Computed values

AlCo in Pm3̄m, random distribution of interstitial carbon, 6.1 for every 100 sites of the host lattice, starting from ferromagnetic order, stationary atoms, mean over transport directions; r2SCAN + Kubo-Greenwood on PBEsol geometries (remark: not checked against measurements; functionals differ widely on it; not fully relaxed; this functional tends to overestimate metals' moments); spin-resolved residual resistivity for spin aligned with the starting magnetization: 180 μΩ cm; ρ0↓ (↓ = spin antiparallel to the starting moments): 180 μΩ cm
amorphous HfO2 with 6.7 F per nm², Cl atom (bonded to Ti, and to Hf of the surface) of intact adsorbed TiCl4, coverage 0.84 per nm²; r2SCAN ΔSCF on r2SCAN+rVV10 geometries (remark: not checked against measurements; one small patch, and a learned potential made the glass; the surface is metastable, as it has a lower form; a bond of the surface opens); Cl 2p3/2 XPS chemical shift referenced to the Cl atom bonded to Ti in the free TiCl₄ molecule: -1.72 eV; ΔBE_initial(Cl 2p3/2) vs. Cl bonded to Ti in TiCl₄(g): -0.46 eV; electronic relaxation part of the chlorine 2p3/2 XPS shift, referenced to Cl attached to Ti in TiCl₄ vapour: -1.26 eV